Calculated properties

LAK on r2SCAN geometries run on amorphous indium-zinc oxide (1:5 In:Zn), O atom (bonded to 2 In and 2 Zn; 2.97 Å from the defect) at an O vacancy holding two H (charge +2; as one H on metal and a hydroxyl; the missing O was bonded to 4 Zn; nearest metals Zn at 1.9 Å, Zn at 2.0 Å, Zn at 2.2 Å, Zn at 2.4 Å and Zn at 2.7 Å) (remark: such values missed their lab check; a learned potential made the glass) finished: ¹⁷O quadrupole coupling constant (C_Q) = 2.57 MHz
HSE06 on r2SCAN geometries run on low-density a-InGaZnO4 (ρ = 5.24 g/cm³), In atom (neighbours O at 2.07, 2.08, 2.14, 2.15 and 2.22 Å; nearest metal Zn at 2.98 Å; 6.47 Å from the defect) at an O vacancy holding one H (charge 0; as H on metal; the missing O was bonded to 2 Ga and 1 Zn; nearest metals Ga at 1.7 Å, Zn at 2.0 Å, Ga at 2.3 Å, Zn at 3.0 Å and Zn at 3.4 Å) (remark: not checked against measurements; a learned potential made the glass; it may ionize in a larger cell; this method's Ga and In couplings were 30 to 70% too small in two measured radicals; the isotropic part lacks core polarization; this form is never the stable one in HSE06) finished: ¹¹⁵In isotropic hyperfine coupling constant = 63.6 MHz, smallest-magnitude principal value of the ¹¹⁵In hyperfine tensor = 61.5 MHz, ¹¹⁵In A-tensor principal value (middle by absolute value) = 62.1 MHz, ¹¹⁵In hyperfine interaction along the principal axis of strongest coupling = 67.2 MHz
PBEsol ΔSCF on HSE06+D3(BJ) geometries run on a-HfO2/ML-WSe2, O atom (bonded to 3 Hf at 1.98 to 2.15 Å; 5.1 Å from the defect's centre; 3.3 Å into the amorphous HfO2 from the interface) at a Se vacancy with added 2 F (charge 0; 1.3 Å into the monolayer WSe2 from the interface) in a stack (remark: atoms' shifts narrowly missed their lab check; one small model of the interface) finished: ΔEB(O 1s) relative to the same atom in the defect-free system = -0.55 eV, initial-state contribution to the O 1s core-level shift relative to the same atom without the defect = -0.60 eV, ΔEB^final(O 1s), screening term only, vs. the same atom without the defect = 0.05 eV
r2SCAN+rVV10 run on hydroxylated MgO(111) surface with 13.1 bridging OH groups per nm², Cl atom (no bond to the surface; accepting 3 H bonds from O; one of 2 alike) of reacted SiH2Cl2 (split into SiH2 (on O) and 2 × Cl (with no bond to the surface)), at a coverage of 1.09/nm² (remark: other products may be lower) finished: d_min(H···A) for H-bonds accepted from O = 1.72 Å, perpendicular height above the outermost heavy atom of the adsorbate-free substrate = 2.5 Å
RPBE//rev-vdW-DF2 run on CH2CHCHC adsorbed on Al-terminated Ni2Al3(10-11) (remark: the same calculation in rev-vdW-DF2 missed its lab check) finished: formation energy referenced to gas-phase CH4 and H2 = 4.39 eV
r2SCAN meta-GGA run on amorphous Ta36Si14N50 (remark: not checked against measurements; a learned potential made the glass) finished: mean number of N neighbors of a Si atom (within 2.2 Å) = 2.4
HSE06 hybrid DFT run on an N vacancy near the interface of amorphous Al2O3 on amorphous Si3N4, 5.2 Å into the amorphous Si3N4 from interface 2, at a site bonded to 3 Si (remark: one site in one model; not converged with the cell's size; this method missed its lab check) finished: effective electron correlation energy, U_eff, of the defect in charge state -2 = -1.09 eV
HSE06 on r2SCAN+rVV10 geometries run on wurtzite-structure ZnO with 8.33% of its cation sites occupied by Cd, (0001) film under 0% biaxial strain, one quasirandom Zn44Cd4O48 supercell, lowest of the unconstrained polarization-reversal paths found, 48 f.u. reversed (remark: not checked against measurements) finished: energy barrier for polarization reversal = 56.0 meV per formula unit
optB86b-vdW on r2SCAN geometries run on Mo3Al (Pm-3n, No. 223), sodium at the molybdenum position (Na_Mo) (remark: not checked against measurements) finished: solution energy of Na relative to bulk Na and bulk Mo = 3.74 eV
r2SCAN molecular dynamics run on surface obtained by adding 4.4 O atoms per nm² to bare Ru(10-10), recoil ejection of O from the surface, 0.92 nm² slab at 0 K, outermost O launched along the outward normal, 3 bonds to substrate Ru (remark: not checked against measurements) finished: estimated asymptotic outward kinetic energy of O for an initial recoil energy of 8.658 eV = 2.46 eV
DD-r2SCAN run on HfSiO4 (hafnium silicate) (I41/amd, No. 141), nitrogen at the oxygen position (N_O), total magnetization (μB): 2 for q = +3, 1 for q = +2, metastable minimum for q = +2 (remark: one charge is never the lowest (negative U); the same atoms are lower as another defect; the spin is unsure; such barriers missed their lab check, and real ones can be far lower) finished: non-radiative electron-capture barrier by Marcus theory, starting from charge state +3 = 2.29 eV, classical thermal barrier for hole capture from the 1D configuration-coordinate model, starting charge state +2 = 0.08 eV, Marcus hole-capture barrier, q = +2 = 0.03 eV
optB88-vdW//rev-vdW-DF2 run on SiIOCH3* dissociation into CH3O* + SiI* on the silicon-terminated (210) surface of HfSi (b < c < a setting) (remark: the same calculation in rev-vdW-DF2 missed its lab check) finished: intrinsic activation energy of the surface step, from the adsorbed reactant = 0.54 eV
r2SCAN+rVV10//rev-vdW-DF2 run on NH2 on the (211) surface of rhodium precovered with 2.8 CH2CHCH2 species per nm², 1.07 nm² surface supercell (remark: the same calculation in rev-vdW-DF2 missed its lab check on clean surfaces; the slab's lower magnetic state isn't used) finished: formation energy referenced to gas-phase NH3 and H2 = -0.61 eV, adsorption energy difference from the bare surface (positive if weaker) = 0.47 eV
r2SCAN+rVV10 run on wurtzite-structure ZnS with 8.33% of its cation sites occupied by Mg, 0 GPa, one Zn44Mg4S48 quasirandom supercell, spatially uniform +P to −P switching through P6_3/mmc finished: volume per cation site at the transition state = 39.27 Å³, axial ratio c/a at the transition state = 1.453, computed VBM–CBM gap (at the transition state) = 2.0 eV
rev-vdW-DF2 run on elementary step (CH3)2NNH2* + * → CH3N(CH2)NH2* + H* on Ni(111) (remark: this method missed its lab check) finished: intrinsic activation energy of the surface step, from the adsorbed reactant = 0.77 eV, transition-state energy relative to the gas-phase reactant = -0.65 eV
PBEsol ΔSCF on r2SCAN+rVV10 geometries run on HfO2(001) (monoclinic, clean surface), N atom (bonded to 2 C and Hf, and to Hf of the surface; N-C 1.47 to 1.48 Å, N-Hf 2.52 Å, N-surface Hf 2.18 Å) of intact adsorbed HfCp(NMe2)3, at a coverage of 0.95/nm² (remark: its lab check passed, but had no case like this; the surface is metastable, as it has a lower form; partly dissociated, with a bond stretched by over 18%; a bond of the surface opens) finished: N 1s core-level binding energy (CLBE, from the surface's pre-adsorption vacuum level, aligned to one measured peak) = 403.73 eV